First-principles data

the aqueous reaction H2O + Sn(OH)3(NHSn(OH)3) → Sn(OH)3(NH2) + Sn(OH)4, undissociated molecules at 1 mol/L in pure water, no explicit solvent by r²SCAN-D4/SMD//B3LYP-D4 (remark: checked against only a few measurements) → reaction Gibbs energy Δ<sub>r</sub>G at 25 °C -23.2 kJ/mol
reaction HCl + InCl<sub>2</sub>(NH<sub>2</sub>)(H<sub>2</sub>O) → NH<sub>3</sub> + InCl<sub>3</sub>(H<sub>2</sub>O) in aqueous solution, undissociated molecules at 1 mol/L in pure water, no explicit solvent by ωB97M-V/SMD//B3LYP-D4 (remark: checked against only a few measurements) → reaction Gibbs energy Δ<sub>r</sub>G at 25 °C -38.1 kJ/mol, electronic reaction energy -42.4 kJ/mol
reaction HF + Si(OH)(SiH<sub>3</sub>)<sub>3</sub> → SiF(SiH<sub>3</sub>)<sub>3</sub> + H<sub>2</sub>O in aqueous solution, undissociated molecules at 1 mol/L in pure water, no explicit solvent by ωB97M-V/SMD//B3LYP-D4 (remark: checked against only a few measurements; the continuum hydrates HF too weakly) → reaction Gibbs energy Δ<sub>r</sub>G at 25 °C -31.5 kJ/mol, electronic reaction energy -39.8 kJ/mol
reaction HCl + SiH(SiH<sub>3</sub>)<sub>3</sub> → H<sub>2</sub> + SiCl(SiH<sub>3</sub>)<sub>3</sub> in aqueous solution, undissociated molecules at 1 mol/L in pure water, no explicit solvent by DLPNO-CCSD(T)/CBS//B3LYP-D4 plus ωB97M-V/SMD solvation (remark: checked against only a few measurements) → reaction Gibbs energy Δ<sub>r</sub>G at 25 °C -55.5 kJ/mol
the aqueous reaction Si(OH)2(NH2)(NHSiH3) + H2O → SiH3(NH2) + Si(OH)3(NH2), undissociated molecules at 1 mol/L in pure water, no explicit solvent by r²SCAN-D4/SMD//B3LYP-D4 (remark: checked against only a few measurements) → reaction Gibbs energy Δ<sub>r</sub>G at 25 °C -41.0 kJ/mol
reaction HF + GeH(GeH<sub>3</sub>)<sub>2</sub>(SiH<sub>3</sub>) → GeHF(GeH<sub>3</sub>)<sub>2</sub> + SiH<sub>4</sub> in aqueous solution, undissociated molecules at 1 mol/L in pure water, no explicit solvent by ωB97M-V/C-PCM//B3LYP-D4 (remark: checked against only a few measurements) → reaction Gibbs energy Δ<sub>r</sub>G at 25 °C -27.2 kJ/mol
the aqueous reaction H2O2 + H16GeSi9 (SMILES [SiH2]1[SiH]2[SiH2][SiH]3[SiH2][SiH]1[SiH2][GeH]([SiH2]2)[SiH2]3) → H2O + H16GeOSi9 (SMILES [O]1[SiH2][SiH]2[SiH2][SiH]3[SiH2][SiH]([SiH2]2)[SiH2][GeH]1[SiH2]3), undissociated molecules at 1 mol/L in pure water, no explicit solvent by ωB97M-V/SMD//B3LYP-D4 (remark: checked against only a few measurements) → reaction Gibbs energy Δ<sub>r</sub>G at 25 °C -394.4 kJ/mol, electronic reaction energy -408.2 kJ/mol
reaction H<sub>2</sub>O + SiF(OH)(OSiH<sub>3</sub>)<sub>2</sub> → SiH<sub>3</sub>(OH) + SiF(OH)<sub>2</sub>(OSiH<sub>3</sub>) in aqueous solution, undissociated molecules at 1 mol/L in pure water, no explicit solvent by PBE0-D3(BJ)/SMD//B3LYP-D4 (remark: checked against only a few measurements) → reaction Gibbs energy Δ<sub>r</sub>G at 25 °C 5.2 kJ/mol